low-density amorphous structure of InGaZnO4 at 5.24 grams per cubic centimetre, O atom (bonded to 1 In, 1 Ga and 1 Zn; 3.03 Å from the defect) at interstitial H (charge -1; as H on metal; nearest metals In at 1.8 Å, Zn at 2.7 Å, Zn at 2.7 Å, Ga at 2.9 Å and Ga at 3.3 Å) / r2SCAN meta-GGA (remark: not checked against measurements; a learned potential made the glass; usually not the lowest form at this charge; without the cell's charged background, about 0.2 eV higher per unit of positive charge; with the core hole its sign may differ) / initial-state O 1s core-level shift (CLS) from the mean O binding energy in the defect-free film: -0.06 eV / initial-state chemical shift of the O 1s XPS binding energy from the same atom's defect-free value: -0.07 eV